| formula | symmetry | system | functional | remark | formation energy [eV atom⁻¹] | measured |
|---|---|---|---|---|---|---|
| ordered GeS0.5Se1.5 | C2 | - | DFT (PBE) | - | -0.27 | - |
| ordered Cd0.75Hg0.25S0.25Te0.75 | P3m1 | - | PET-OMat-S (machine-learned potential) | - | -0.40 | - |
| FeMnPtNi | P2/m | - | DFT (PBE) | not the ground state; doubtful | -0.06 | - |
| C3Si | P-4m2 | - | DFT (r2SCAN) | - | 0.38 | - |
| CuZn2O3 | P3m1 | P3m1 order with 33% unlike pairs | DFT (PBE) | - | -1.07 | - |
| Fe4B3 | C2/c | - | DFT (r2SCAN) | doubtful: it includes the strain energy of another functional's geometry | -0.21 | - |
| SiGe5P8 | Pm | - | DFT (PBEsol) | - | 0.20 | - |
| ordered NaGaS0.25Se1.75 | P3m1 | - | vdW-DF-cx | doubtful: it includes the strain energy of another functional's geometry | -0.15 | - |
| ordered CuSe0.5Te0.5 | - | atomically thin sheet | DFT (r2SCAN) | - | -0.09 | - |
| FeMn2CSn | P4/mmm | - | DFT (PBE) | - | -0.02 | - |
| Li2Ag4ZnPb | R-3m | - | DFT (PBE) | - | -0.16 | - |
| ScPb3B3 | R3m | - | PET-OMat-S (machine-learned potential) | - | 0.61 | - |
| SeMoO6 | Cmmm | - | DFT (PBE) | - | -0.96 | - |
| CaTlScN2 | R3m | - | PET-OMat-S (machine-learned potential) | - | -0.82 | - |
| In3GaAlSb5 | Cm | - | PET-OMat-S+D3(BJ) (machine-learned potential) | - | -0.04 | - |
| NbW | I41/amd | - | DFT (r2SCAN) | doubtful: it includes the strain energy of another functional's geometry | -0.01 | - |
| ScNbO4 | P-4m2 | - | DFT (PBEsol) | - | -3.06 | - |
| CrFeTeO6 | P42nm | - | PBE+U | - | -1.83 | - |
| NbMo3C2N2 | P3m1 | - | DFT (PBE) | - | -0.38 | - |
| GaB2N2P | Cm | - | DFT-LDA | - | -0.48 | - |
| CaAl2HfO6 | Imm2 | - | DFT (PBE) | - | -3.11 | - |
| MoB2 | P63/mmc | - | PET-OMAD-S (machine-learned potential) | - | -0.49 | MoB2 (hexagonal, P6/mmm): formation enthalpy -96.3 kJ/mol, or -0.333 eV/atom (298 K) |
| MnPtNi6 | P4/mmm | - | DFT (PBE) | doubtful: it includes the strain energy of another functional's geometry | -0.06 | - |
| NbWC | P4/nmm | - | DFT (r2SCAN) | - | -0.43 | - |